| compound | symmetry | case | method | remark | result |
|---|---|---|---|---|---|
| ScZr8 | - | (001) film, about 9 Å thick, with Hf for the outermost Sc | HSE06 | - | calculated band gap 0.00 eV |
| Ti2Mo2S7Te | P3m1, #156 | neutral Te-on-S antisite (site 6 of 7), supercell of 36 atoms | HSE06+D3(BJ) | - | average DOS within approximately ±0.4 eV of the Fermi level 0.211 states/eV per atom; spin polarization ratio near the Fermi energy 31.56 %; highest spin moment of any atom 0.577 μB |
| intermetallic ScCo | Pm-3m, #221 | Ir-on-Co substitution, 1/16 substitution | PBEsol | - | highest spin moment of any atom 0.292 μB |
| cesium indium bromide CsInBr3 | P-1, #2 | (010) surface, film thickness 15.0 Å | TPSS | - | electron affinity 2.89 eV |
| intermetallic BaMgAu2Zn | - | (100)-oriented slab, ~9 Å thick | MVS | - | average DOS within approximately ±0.2 eV of the Fermi level 0.534 states/eV per atom |
| Ti3Ru2Cu | P4/mmm | Au substituting for Cu, 1 in 4 | r2SCAN | - | average DOS within approximately ±0.4 eV of the Fermi level 0.609 states/eV per atom |
| intermetallic Zr2Rh2In | P4/mbm, #127 | - | r2SCAN | - | calculated band gap 0.00 eV |
| scandium indium sulfide ScInS3 | - | nanosheet | r2SCAN | - | cell length a 3.853 angstrom; b-axis length 6.496 angstrom; thickness d from the bottommost to the topmost atom 7.362 angstrom |
| vanadium cobalt germanide VCoGe | Pnma, #62 | (100) surface, film thickness 6.0 Å | BEEF-vdW | doubtful: it includes the strain energy of another functional's geometry | surface energy γ 1.98 J/m^2 |
| Hf2TiSe4Te2 | C2/m, #12 | - | rVV10 | - | lowest zone-center optical phonon frequency (negative if imaginary) 47.44 cm⁻¹ |
| HfCo4Ag | F-43m | neutral N interstitial, 24-atom cell | PBEsol+DMFT | - | largest persistent d-electron local moment in the paramagnet 0.763 μB; largest instantaneous d-shell magnetic moment 1.579 μB |
| L21 ScAg2In | - | neutral Ag vacancy, supercell of 64 atoms | r2SCAN | doubtful | average DOS within approximately ±0.4 eV of the Fermi level 0.438 states/eV per atom |